Simulation summary

Crystal & Case & Functional & Remark & Result \\
\hline
amorphous mixed oxide of indium, gallium and zinc in the atomic proportions 1:1:2 & Zn atom (bonded to 4 O; 3.43 Å from the defect) at an O vacancy with one H 2.1 Å away (charge -1; as H on metal; the missing O was bonded to 2 Ga and 1 Zn; the metals nearest to the vacant site are Ga at 1.4 Å, Ga at 1.4 Å, Zn at 2.1 Å, In at 3.1 Å and Zn at 3.1 Å) & HSE06 on r2SCAN geometries & such values missed their lab check; a learned potential made the glass; metals trap two of the electrons, and in HSE06 such forms are almost never as stable as charge +1 & quadrupole coupling C_Q of ⁶⁷Zn -17.2 MHz \\
amorphous ternary oxide containing gallium and zinc in a mole ratio of 1 to 2 & Zn atom (bonded to 4 O; 3.91 Å from the defect) at interstitial H (charge +1; as a hydroxyl; nearest metals Ga at 2.4 Å, Zn at 2.4 Å, Zn at 2.5 Å, Zn at 2.9 Å and Zn at 3.0 Å) & r2SCAN & such values missed their lab check; a learned potential made the glass; includes a lasting rearrangement of the glass & quadrupole coupling C_Q of ⁶⁷Zn 28.4 MHz; field-gradient asymmetry η 0.57 \\
amorphous ternary oxide containing gallium and zinc in a mole ratio of 2 to 1 & Zn atom (bonded to 3 O; to 4 O without the defect; 2.42 Å from the defect) at interstitial H (charge -1; as a hydroxyl; nearest metals Ga at 2.3 Å, Zn at 2.4 Å, Ga at 2.5 Å, Ga at 2.5 Å and Zn at 2.7 Å) & r2SCAN & such values missed their lab check; a learned potential made the glass; metals trap two of the electrons; includes a lasting rearrangement of the glass & quadrupole coupling C_Q of ⁶⁷Zn -20.7 MHz; field-gradient asymmetry η 0.82 \\
amorphous-phase InGaZnO$_4$ & Zn atom (bonded to 4 O; 3.65 Å from the defect) at an O vacancy with one H 2.1 Å away (charge -1; as H on metal; the missing O was bonded to 1 Ga and 2 Zn; the metals nearest to the vacant site are Zn at 1.4 Å, Ga at 1.6 Å, Zn at 2.8 Å, Zn at 3.4 Å and Zn at 3.6 Å) & LAK on r2SCAN geometries & such values missed their lab check; a learned potential made the glass; metals trap two of the electrons, and in HSE06 such forms are almost never as stable as charge +1 & quadrupole coupling C_Q of ⁶⁷Zn -34.6 MHz \\